{"compound": "chalcopyrite CdGeAs₂", "space_group": "I4̄2d", "system": "Si_As defect, 1 in 16", "method": "DFT-HSE06", "remark": "doubtful: it includes the strain energy of another functional's geometry", "energy of substitution [eV]": 1.68}
{"compound": "chalcopyrite ZnGeP2", "space_group": "I-42d", "system": "Sn substituting for Ge, 1 in 16", "method": "vdW-DF-cx", "remark": "doubtful: it includes the strain energy of another functional's geometry", "energy of substitution [eV]": 0.22}
{"compound": "YNb2Pd9", "space_group": "I4/mmm", "system": "Co substituting for Pd (site 1 of 4), 1 in 18", "method": "DFT-r2SCAN", "energy of substitution [eV]": 1.83}
{"compound": "trigonal silver fulminate (AgNCO)", "space_group": "R-3", "system": "Hg substituting for Ag, 1 in 6", "method": "DFT-PBEsol", "energy of substitution [eV]": 0.88}
{"compound": "MgSc₂Ir", "space_group": "Fm3̄m", "system": "Hf_Sc defect, 1 in 16", "method": "DFT-HSE06", "remark": "doubtful: it includes the strain energy of another functional's geometry", "energy of substitution [eV]": 0.08}
{"compound": "BaSi₆", "space_group": "Cmcm", "system": "Ga_Si defect (site 2 of 3), 1 in 36", "method": "r²SCAN+SOC", "energy of substitution [eV]": -0.58}
{"compound": "V₂Pt₂SSe₇", "space_group": "Pm", "system": "Te_Se defect (site 2 of 7), 1 in 14", "method": "DFT-r2SCAN", "remark": "doubtful: it includes the strain energy of another functional's geometry", "energy of substitution [eV]": 0.49}
{"compound": "Y₂ScAlO₆", "space_group": "P2₁/c", "system": "La_Y defect, 1 in 8", "method": "AM05", "remark": "doubtful: it includes the strain energy of another functional's geometry", "energy of substitution [eV]": 0.39}
{"compound": "Y₂ZrRh₃", "space_group": "P3̄m1", "system": "Sr_Y defect, 1 in 12", "method": "DFT-PBEsol", "energy of substitution [eV]": 1.56}
{"compound": "Sr₂As", "space_group": "I4/mmm", "system": "Ge_As defect, 1 in 10", "method": "vdW-DF-C09", "remark": "doubtful: it includes the strain energy of another functional's geometry", "energy of substitution [eV]": 1.13}
{"compound": "Nb2Ir2GaBi", "space_group": "Fdd2", "system": "Pd substituting for Ir, 1 in 8", "method": "DFT-PBEsol", "energy of substitution [eV]": 0.96}
{"compound": "SnPt₃S₄Se₄", "space_group": "P3̄m1", "system": "P_S defect (site 1 of 2), 1 in 16", "method": "rVV10", "energy of substitution [eV]": 0.42}
{"compound": "Ta3Sn", "space_group": "Pm-3n", "system": "Al substituting for Sn, 1 in 16", "method": "SevenNet-l3i5 (machine-learned potential)", "energy of substitution [eV]": -0.47}
{"compound": "CaMgZn₂Al₂", "space_group": "P3̄m1", "system": "Hg_Zn defect, 1 in 12", "method": "DFT-PBEsol", "energy of substitution [eV]": -0.31}
{"compound": "FeAl₆", "space_group": "Cmcm", "system": "Zn_Al defect (site 2 of 3), 1 in 24", "method": "r²SCAN+rVV10+SOC", "remark": "doubtful: it includes the strain energy of another functional's geometry", "energy of substitution [eV]": -0.04}
{"compound": "cubic Laves phase YCo2", "space_group": "Fd-3m", "system": "Zr substituting for Y, 1 in 8", "method": "DFT-PBEsol", "energy of substitution [eV]": -0.31}
{"compound": "MgMn2Pd5", "space_group": "C2/m", "system": "Zn substituting for Pd (next to 2 Mg, 4 Mn and 6 Pd), 1 in 20", "method": "MACE-MPA-0 (machine-learned potential)", "energy of substitution [eV]": 0.10}
{"compound": "Heusler TiCu₂Al", "system": "Li_Al defect, 1 in 8", "method": "DFT-HSE06", "energy of substitution [eV]": 1.18}
{"compound": "TaCuZn₂", "space_group": "P4mm", "system": "Hg_Zn defect (next to 4 Ta and 8 Zn), 1 in 16", "method": "r²SCAN+SOC", "energy of substitution [eV]": 0.60}
{"compound": "GaAl₆P₄As₃", "space_group": "Imm2", "system": "C_P defect (site 2 of 2), 1 in 8", "method": "r²SCAN-L", "remark": "doubtful: it includes the strain energy of another functional's geometry", "energy of substitution [eV]": 2.43}
{"compound": "TiSi2-type RuAl₂", "system": "P_Ru defect, 1 in 8", "method": "DFT-r2SCAN", "energy of substitution [eV]": 4.65}
{"compound": "breyite (CaSiO₃)", "system": "S_O defect (site 1 of 9), 1 in 36", "method": "DFT-PBEsol", "energy of substitution [eV]": 3.93}
{"compound": "BeZn₃Se₄", "space_group": "I4̄2m", "system": "B_Be defect, 1 in 4", "method": "DFT-r2SCAN", "energy of substitution [eV]": 3.92}
{"compound": "PdSn₄", "space_group": "C2/m", "system": "Pt_Pd defect, 1 in 6", "method": "PET-OMat-S (machine-learned potential)", "energy of substitution [eV]": -0.08}
{"compound": "Ni5Al3", "space_group": "Cmmm", "system": "Zn substituting for Ni (next to 4 Al and 8 Ni), 1 in 20", "method": "DFT-HSE06", "energy of substitution [eV]": 0.28}
{"compound": "YSi₃", "space_group": "I4/mmm", "system": "Ta_Y defect (site 1 of 2), 1 in 8", "method": "PET-OMat-S (machine-learned potential)", "energy of substitution [eV]": 2.06}
{"compound": "alpha-P₃N₅", "space_group": "C2/c", "system": "Se_N defect (site 2 of 3), 1 in 20", "method": "DFT-r2SCAN", "energy of substitution [eV]": 5.03}
{"compound": "A15 Ti₃Pt", "system": "Bi_Ti defect, 1 in 24", "method": "OFR2", "remark": "doubtful: it includes the strain energy of another functional's geometry", "energy of substitution [eV]": 1.11}
{"compound": "D019 Ti₃In", "space_group": "P6₃/mmc", "system": "Cd_Ti defect, 1 in 18", "method": "DFT-HSE06", "energy of substitution [eV]": 0.61}
{"compound": "Heusler NbRu₂Al", "system": "Zr_Nb defect, 1 in 8", "method": "DFT-r2SCAN", "energy of substitution [eV]": -0.20}
{"compound": "WMo2S3Se3", "space_group": "P3m1", "system": "V substituting for Mo (next to 3 S and 3 Se), 1 in 8", "method": "TM", "remark": "doubtful: it includes the strain energy of another functional's geometry", "energy of substitution [eV]": 0.07}
{"compound": "Mg₃ZnO₄", "space_group": "Cm", "system": "Au_Mg defect (site 1 of 3), 1 in 12", "method": "DFT-r2SCAN", "energy of substitution [eV]": 7.69}